Computed values

At the r2SCAN level, LiInAs (P-3m1) shows a mass density of 4.770 g/cm3, an average nearest-neighbor distance ⟨dNN⟩ of 2.657 angstrom, a lattice constant a of 4.209 angstrom, a lattice parameter c of 8.925 angstrom and a ⟨dNN⟩ (As site, 7-fold coordination) of 2.674 angstrom.
According to HSE06, Pb2Cl5F (I4mm) has a mass density of 3.594 g/cm3, an average nearest-neighbor distance ⟨dNN⟩ of 2.402 angstrom, a lattice constant a of 7.468 angstrom, a lattice parameter c of 10.12 angstrom, an average distance from F to the nearest atom of 2.206 angstrom and an average distance from Cl to the nearest atom of 2.510 angstrom.
At the r2SCAN level, Cu2AgAl3 (P4/mmm) shows a mass density of 6.151 g/cm3, an average nearest-neighbor distance ⟨dNN⟩ of 2.615 angstrom, a lattice constant a of 2.810 angstrom, a lattice parameter c of 10.80 angstrom and a ⟨dNN⟩ (Cu site, 8-fold coordination) of 2.583 angstrom.
At the r2SCAN level, Ta2Mo3N5 (P-6m2) shows a mass density of 11.52 g/cm3, an average nearest-neighbor distance ⟨dNN⟩ of 2.190 angstrom, a lattice constant a of 2.901 angstrom, a lattice parameter c of 14.24 angstrom and a ⟨dNN⟩ (Mo site, 6-fold coordination) of 2.198 angstrom.
According to r2SCAN, Ra3BaO4 (Cmmm) has a mass density of 7.949 g/cm3, an average nearest-neighbor distance ⟨dNN⟩ of 2.826 angstrom, a lattice constant a of 8.042 angstrom, a unit-cell parameter b of 11.37 angstrom, a lattice parameter c of 4.019 angstrom and a ⟨dNN⟩ (Ba site, 6-fold coordination) of 2.813 angstrom.
At the r2SCAN level, SnPb3Se2Te2 (Fmm2) shows a mass density of 7.366 g/cm3, an average nearest-neighbor distance ⟨dNN⟩ of 3.007 angstrom, a lattice constant a of 8.943 angstrom, a unit-cell parameter b of 12.65 angstrom, a lattice parameter c of 9.196 angstrom and a mean Pb–neighbor distance (6 nearest neighbors) of 3.202 angstrom.
According to r2SCAN, Hf2N2Se (P-3m1) has a mass density of 10.29 g/cm3, an average nearest-neighbor distance ⟨dNN⟩ of 2.283 angstrom, a lattice constant a of 3.611 angstrom, a lattice parameter c of 6.631 angstrom and a closest interatomic contact involving hafnium of 2.128 angstrom.
According to PBEsol, Rb2GaH5 (I4mm) has a mass density of 2.923 g/cm3, an average nearest-neighbor distance ⟨dNN⟩ of 1.974 angstrom, a lattice constant a of 6.053 angstrom, a lattice parameter c of 7.620 angstrom and a ⟨dNN⟩ (Ga site, 4-fold coordination) of 1.701 angstrom.
At the r2SCAN level, CdMg2OTe2 (C222) shows a mass density of 5.219 g/cm3, an average nearest-neighbor distance ⟨dNN⟩ of 2.504 angstrom, a lattice constant a of 4.709 angstrom, a unit-cell parameter b of 6.265 angstrom, a lattice parameter c of 9.324 angstrom and a ⟨dNN⟩ (O site, 4-fold coordination) of 2.210 angstrom.
At the r2SCAN level, ordered Hg0.8Cd0.2S (I-4m2) shows a mass density of 6.859 g/cm3, an average nearest-neighbor distance ⟨dNN⟩ of 2.564 angstrom, a lattice constant a of 4.201 angstrom, a lattice parameter c of 29.50 angstrom and a ⟨dNN⟩ (Hg site, 4-fold coordination) of 2.571 angstrom.
At the r2SCAN level, L12 Pd3Sn (Pm-3m) (+1.2% biaxial strain in the (001) plane) shows a mass density of 11.24 g/cm3, an average nearest-neighbor distance ⟨dNN⟩ of 2.827 angstrom, a shortest Pd–neighbor distance in the first coordination shell of 2.827 angstrom, a maximum first-shell bond length around palladium of 2.863 angstrom and an out-of-plane strain ε⊥ for the (001) orientation of -1.378 %.
At the r2SCAN level, Cd3S2Se (R3m) shows a mass density of 5.014 g/cm3, an average nearest-neighbor distance ⟨dNN⟩ of 2.563 angstrom, a lattice constant a of 4.219 angstrom, a lattice parameter c of 30.96 angstrom and a ⟨dNN⟩ (Cd site, 4-fold coordination) of 2.583 angstrom.
According to r2SCAN, VTiWSi6 (P2) has a mass density of 6.282 g/cm3, an average nearest-neighbor distance ⟨dNN⟩ of 2.496 angstrom, a lattice constant a of 4.619 angstrom, a unit-cell parameter b of 6.412 angstrom, a lattice parameter c of 4.639 angstrom and an interaxial angle β in the conventional cell of 119.8 °.
At the r2SCAN level, YGa3O6 (R3) shows a mass density of 6.119 g/cm3, an average nearest-neighbor distance ⟨dNN⟩ of 1.968 angstrom, a lattice constant a of 5.197 angstrom, a lattice parameter c of 13.72 angstrom, a mean Ga–neighbor distance (6 nearest neighbors) of 2.015 angstrom and a mean Y–neighbor distance (6 nearest neighbors) of 2.286 angstrom.
According to HSE06+D3, Hg2Te2Se3S (Cm) has a mass density of 7.035 g/cm3, an average nearest-neighbor distance ⟨dNN⟩ of 2.537 angstrom, a lattice constant a of 14.35 angstrom, a unit-cell parameter b of 3.922 angstrom, a lattice parameter c of 7.974 angstrom and an interaxial angle β in the conventional cell of 103.3 °.
According to r²SCAN+rVV10, CuSn3O4 (Pmm2) has a mass density of 5.978 g/cm3, an average nearest-neighbor distance ⟨dNN⟩ of 2.051 angstrom, a lattice constant a of 3.885 angstrom, a unit-cell parameter b of 7.345 angstrom, a lattice parameter c of 4.709 angstrom and a ⟨dNN⟩ (Cu site, 4-fold coordination) of 1.936 angstrom.